Computed values

bixbyite In2O3, substitutional Te on the O site (Te(O)), net magnetization 0 μB (q = +2), 1 μB (q = +1) by HISS (remark: one charge is never the lowest (negative U); the host also self-traps holes; from an extrapolated curve; such barriers missed their lab check, and real ones can be far lower) → Marcus barrier for hole capture in charge state +1 0.48 eV
V_O defect in amorphous In-Ge oxide, In/Ge = 5/1, site-averaged value by HSE06 (relaxed in HSE06) + transition-state theory with r2SCAN prefactors (remark: a learned potential made the glass; not checked against measurements; leaves out hops that are too fast for the theory, which lowers the mean) → log10 k_hop(100 °C) in s⁻¹, minimum-Em vacancy jump, vacancy charge +2 4.2, log10 k_hop(250 °C) in s⁻¹, minimum-Em vacancy jump, vacancy charge +2 6.7, log10 k_hop(400 °C) in s⁻¹, minimum-Em vacancy jump, vacancy charge +2 8.1
wurtzite AlN, complex formed by substitutional Y on the Al site and substitutional Hf on the Al site (Y(Al)–Hf(Al)), charge -1, spin 1, about Cs symmetry, nucleus: Al with 4 N at 1.86 to 1.93 Å, 3.05 Å from the atom with the most spin by hybrid DFT (HSE06) (remark: the isotropic part lacks core polarization) → principal ²⁷Al hyperfine coupling of smallest magnitude 16.3 MHz, principal ²⁷Al hyperfine coupling of second-largest magnitude 16.3 MHz, largest-magnitude principal value of the ²⁷Al hyperfine tensor 18.3 MHz
aqueous silicon–hydrogen bond oxidation in the Si(SiH3)3–H cluster model of Si with H2O2 as the oxidizer, 3 addl. explicit H2O, 1 M etchant, alt. path (not lowest found), stepwise oxidation by LC-ωPBE-D3(BJ)/SMD//B3LYP-D4 (remark: this method missed its lab check) → maximum Gibbs energy rise from the reactants or any minimum to a later transition state at 25 °C 173.3 kJ mol⁻¹